Computed values

Compound  Space group  Case  Theory  Near-Fermi-level density of states (DOS, window half-width ≈ 0.4 eV) [states/eV per atom]
rhombohedral Ni₂Cu₃  R3̄m  substitutional platinum impurity at the nickel site (PtNi), 12.5% Pt substitution  PBEsol  0.793
NbWSe4  P-6m2  -  r²SCAN+rVV10  0.377